Calculated properties

Crystal & Symmetry & Theory & Result \\
\hline
SrCsI₃ & Cmcm & r²SCAN+rVV10 & maximum zone-center phonon frequency without the nonanalytic correction 137 cm⁻¹; position of the strongest Raman peak 87 cm⁻¹; Raman scattering efficiency of the strongest peak above 50 cm⁻¹ 40.0 10⁻⁹ per cm and steradian; Raman efficiency summed over all non-longitudinal modes above 50 cm⁻¹ 62.8 10⁻⁹ per cm and steradian; integrated intensity of the strongest Raman peak relative to the total above 50 cm⁻¹ (LO modes excluded) 64 % \\
GeBrF & Pnma & r²SCAN+rVV10 & maximum zone-center phonon frequency without the nonanalytic correction 357 cm⁻¹ \\
KVF6 & R-3 & r²SCAN & maximum zone-center phonon frequency without the nonanalytic correction 671 cm⁻¹; phonon frequency ω of the strongest Raman-active mode with 120 < ω < 400 cm⁻¹ 332 cm⁻¹; dS/dΩ of the strongest Raman line within 120–400 cm⁻¹ 75.2 10⁻⁹ per cm and steradian; total Raman dS/dΩ (non-LO modes, 120–400 cm⁻¹) 99.8 10⁻⁹ per cm and steradian; integrated intensity of the strongest Raman peak between 120 and 400 cm⁻¹ relative to the whole spectrum 26 % \\
PdNiH₂ & R-3m & r²SCAN & maximum zone-center phonon frequency without the nonanalytic correction 807 cm⁻¹; lowest optical phonon frequency 56 cm⁻¹; ν(H) for oscillation in unison with its own images 553 cm⁻¹ \\
SrCuSi & P63/mmc & r²SCAN & maximum zone-center phonon frequency without the nonanalytic correction 302 cm⁻¹; lowest optical phonon frequency 85 cm⁻¹; ν(Sr) for oscillation in unison with its own images 98 cm⁻¹ \\
SiS2-type BeCl₂ & - & r²SCAN+D3 & maximum zone-center phonon frequency without the nonanalytic correction 696 cm⁻¹; position of the strongest Raman peak 339 cm⁻¹; Raman scattering efficiency of the strongest peak above 50 cm⁻¹ 66.4 10⁻⁹ per cm and steradian; integrated intensity of the strongest Raman peak relative to the total above 50 cm⁻¹ (LO modes excluded) 51 %; Raman efficiency summed over all non-longitudinal modes above 50 cm⁻¹ 130.2 10⁻⁹ per cm and steradian \\
Zr₄CN₃ & R-3m & r²SCAN & maximum zone-center phonon frequency without the nonanalytic correction 593 cm⁻¹; lowest optical phonon frequency 121 cm⁻¹; root-mean-square vibrational frequency 371 cm⁻¹ \\
SrAg2Sn2 & I4/mmm & r²SCAN & maximum zone-center phonon frequency without the nonanalytic correction 169 cm⁻¹; lowest optical phonon frequency 14 cm⁻¹; ν(Sr) for oscillation in unison with its own images 87 cm⁻¹ \\
PbCaF₄ & I4₁/amd & r²SCAN+rVV10 & maximum zone-center phonon frequency without the nonanalytic correction 366 cm⁻¹; phonon frequency ω of the strongest Raman-active mode with 120 < ω < 400 cm⁻¹ 293 cm⁻¹; dS/dΩ of the strongest Raman line within 120–400 cm⁻¹ 8.8 10⁻⁹ per cm and steradian; total Raman dS/dΩ (non-LO modes, 120–400 cm⁻¹) 37.9 10⁻⁹ per cm and steradian; integrated intensity of the strongest Raman peak between 120 and 400 cm⁻¹ relative to the whole spectrum 22 % \\
CsIO₃ & R3m & r²SCAN+rVV10 & maximum zone-center phonon frequency without the nonanalytic correction 761 cm⁻¹; dS/dΩ of the strongest Raman line within 120–400 cm⁻¹ 59.7 10⁻⁹ per cm and steradian; total Raman dS/dΩ (non-LO modes, 120–400 cm⁻¹) 125.7 10⁻⁹ per cm and steradian; integrated intensity of the strongest Raman peak between 120 and 400 cm⁻¹ relative to the whole spectrum 3 % \\
Hf₂Rb₅Cl₁₃ & C2/m & r²SCAN & maximum zone-center phonon frequency without the nonanalytic correction 334 cm⁻¹; phonon frequency ω of the strongest Raman-active mode with 120 < ω < 400 cm⁻¹ 334 cm⁻¹; dS/dΩ of the strongest Raman line within 120–400 cm⁻¹ 74.1 10⁻⁹ per cm and steradian; total Raman dS/dΩ (non-LO modes, 120–400 cm⁻¹) 220.9 10⁻⁹ per cm and steradian; integrated intensity of the strongest Raman peak between 120 and 400 cm⁻¹ relative to the whole spectrum 30 % \\
CaCu5-type Pt₅Sr & - & r²SCAN & maximum zone-center phonon frequency without the nonanalytic correction 207 cm⁻¹; lowest optical phonon frequency 64 cm⁻¹; ν(Sr) for oscillation in unison with its own images 117 cm⁻¹ \\
ZnPO₃I & P2₁ & r²SCAN+rVV10 & maximum zone-center phonon frequency without the nonanalytic correction 1230 cm⁻¹; phonon frequency ω of the strongest Raman-active mode with 120 < ω < 400 cm⁻¹ 165 cm⁻¹; dS/dΩ of the strongest Raman line within 120–400 cm⁻¹ 63.5 10⁻⁹ per cm and steradian; total Raman dS/dΩ (non-LO modes, 120–400 cm⁻¹) 151.8 10⁻⁹ per cm and steradian; integrated intensity of the strongest Raman peak between 120 and 400 cm⁻¹ relative to the whole spectrum 20 % \\
TaVH3 & P4/nmm & r²SCAN & maximum zone-center phonon frequency without the nonanalytic correction 1411 cm⁻¹; lowest optical phonon frequency 99 cm⁻¹; ν(H) for oscillation in unison with its own images 1255 cm⁻¹ \\
Al₄Sc₅Ca₃ & P4/mmm & r²SCAN & maximum zone-center phonon frequency without the nonanalytic correction 289 cm⁻¹; lowest optical phonon frequency 52 cm⁻¹; ν(Ca) for oscillation in unison with its own images 94 cm⁻¹ \\
TlSO3Cl & P-3m1 & r²SCAN & maximum zone-center phonon frequency without the nonanalytic correction 1245 cm⁻¹ \\
Rb₂AsCl₅ & I4mm & r²SCAN+rVV10 & maximum zone-center phonon frequency without the nonanalytic correction 387 cm⁻¹; dS/dΩ of the strongest Raman line within 120–400 cm⁻¹ 204.8 10⁻⁹ per cm and steradian; total Raman dS/dΩ (non-LO modes, 120–400 cm⁻¹) 843.7 10⁻⁹ per cm and steradian; integrated intensity of the strongest Raman peak between 120 and 400 cm⁻¹ relative to the whole spectrum 22 % \\
Ti₂CN & R-3m & r²SCAN & maximum zone-center phonon frequency without the nonanalytic correction 715 cm⁻¹; lowest optical phonon frequency 220 cm⁻¹; root-mean-square vibrational frequency 437 cm⁻¹ \\
ThC₃ & C2/m & r²SCAN & maximum zone-center phonon frequency without the nonanalytic correction 1690 cm⁻¹; lowest optical phonon frequency 197 cm⁻¹; root-mean-square vibrational frequency 670 cm⁻¹ \\
AlLiS₂ & I-42d & r²SCAN+rVV10 & maximum zone-center phonon frequency without the nonanalytic correction 444 cm⁻¹; phonon frequency ω of the strongest Raman-active mode with 120 < ω < 400 cm⁻¹ 287 cm⁻¹; dS/dΩ of the strongest Raman line within 120–400 cm⁻¹ 167.9 10⁻⁹ per cm and steradian; total Raman dS/dΩ (non-LO modes, 120–400 cm⁻¹) 265.7 10⁻⁹ per cm and steradian; integrated intensity of the strongest Raman peak between 120 and 400 cm⁻¹ relative to the whole spectrum 58 % \\
AlOBr & P2₁/c & r²SCAN+rVV10 & maximum zone-center phonon frequency without the nonanalytic correction 907 cm⁻¹; phonon frequency ω of the strongest Raman-active mode with 120 < ω < 400 cm⁻¹ 173 cm⁻¹; dS/dΩ of the strongest Raman line within 120–400 cm⁻¹ 110.4 10⁻⁹ per cm and steradian; total Raman dS/dΩ (non-LO modes, 120–400 cm⁻¹) 195.1 10⁻⁹ per cm and steradian; integrated intensity of the strongest Raman peak between 120 and 400 cm⁻¹ relative to the whole spectrum 37 % \\
Rb₂N₃Br & I4/mmm & r²SCAN & maximum zone-center phonon frequency without the nonanalytic correction 2120 cm⁻¹; phonon frequency ω of the strongest Raman-active mode with 120 < ω < 400 cm⁻¹ 168 cm⁻¹; dS/dΩ of the strongest Raman line within 120–400 cm⁻¹ 396.2 10⁻⁹ per cm and steradian; total Raman dS/dΩ (non-LO modes, 120–400 cm⁻¹) 396.2 10⁻⁹ per cm and steradian; integrated intensity of the strongest Raman peak between 120 and 400 cm⁻¹ relative to the whole spectrum 73 % \\
HfOS & P2₁3 & r²SCAN & maximum zone-center phonon frequency without the nonanalytic correction 597 cm⁻¹; phonon frequency ω of the strongest Raman-active mode with 120 < ω < 400 cm⁻¹ 319 cm⁻¹; dS/dΩ of the strongest Raman line within 120–400 cm⁻¹ 309.4 10⁻⁹ per cm and steradian; total Raman dS/dΩ (non-LO modes, 120–400 cm⁻¹) 757.5 10⁻⁹ per cm and steradian; integrated intensity of the strongest Raman peak between 120 and 400 cm⁻¹ relative to the whole spectrum 25 % \\
CaLi₂P₂ & I4/mmm & r²SCAN & maximum zone-center phonon frequency without the nonanalytic correction 444 cm⁻¹; lowest optical phonon frequency 123 cm⁻¹; root-mean-square vibrational frequency 293 cm⁻¹ \\